Simulation summary

Sr₄CoCuAg₂N₂ (I4/mmm, tetragonal) | BEEF-vdW | heat of formation -0.36 eV atom⁻¹
SrHOBr (P3m1, trigonal) | LDA | average high-frequency dielectric constant 3.253 | polarization-averaged long-wavelength refractive index 1.804 | birefringence (ne − no) -0.056
scandium(III) sulfide (Sc₂S₃) (C2/m, monoclinic), -2.25% uniaxial strain along [010] | r²SCAN (remark: without LO-TO splitting) | highest phonon wavenumber at q = 0 (without LO–TO splitting) 382 cm-1
CaBeZn2O4 (I-42m) | PBE0 | lowest optical phonon frequency at Γ (imaginary shown as negative) 157.9 cm-1